formula & space group & functional & remark & energy relative to the Fmmm structure [meV/atom] \\
\hline
tetragonal U3Si & - & HSE06 hybrid DFT & doubtful: it includes the strain energy of another functional's geometry & -6.96 \\
YTaN2O & Ima2 & r2SCAN meta-GGA & doubtful: it includes the strain energy of another functional's geometry & -42.32 \\